Computed values

*MoO2Br2 → *MoO2Br + *Br on C2H5*-precovered Mo(110), 3.6 C2H5* nm⁻², 1.12 nm² cell | rev-vdW-DF2 (remark: the saddle has no imaginary mode on a rigid slab; the layer rearranges into a higher form than its reference, and a lower one may exist) | Mo-Br distance in the transition state (breaking bond) 3.94 Å | net Bader charge on the adsorbate in the transition state -2.22 e